Simulation summary

With r2SCAN+rVV10, we obtain for a substitutional I impurity at the Sb site (I_Sb) in zinc-blende gallium(III) antimonide (F4̄3m, no. 216) a shortest I–Ga separation, defect charge 0 of 2.74 Å and a Δr(I) from the lattice site, q = 0 of 0.98 Å.